DFT results

lead magnesium gallium nitride PbMgGa2N4 [I-42m] by r²SCAN → electronic part of the relative permittivity at the r²SCAN level 7.13
scandium zirconium oxide Sc4Zr3O12 [P-1], (112) slab by band alignment in G0W0 (on r2SCAN's bands) → E_vac − E_VBM (G0W0, lowest-energy surface) 8.08 eV, EA (G0W0, most stable surface) 1.65 eV
YGe2 [Cmmm] by r²SCAN → mass density 6.03 g/cm³, signed distance to the hull of all other phases (positive above) 44 meV/atom, cohesive energy 4.60 eV atom⁻¹, electronic density of states at the Fermi level N(EF) 0.39 per eV per atom
orthorhombic CaTiO3 [Pnma] by r²SCAN → mass density 4.05 g/cm³, cohesive energy 6.51 eV atom⁻¹; vs lab value: density 4.1 g/cm³ (293 K)